Compound	Functional	Remark	Computed Tauc gap [eV]	Refractive index at 633 nm
amorphous Ta19.6Mg11.4Al3.4O65.6	r2SCAN with HSE06's shift	a learned potential made the glass	4.900	1.959
amorphous Hf15.7Ti9.9Al4.8Si3.8O65.9	r2SCAN with HSE06's shift	a learned potential made the glass	4.262	2.071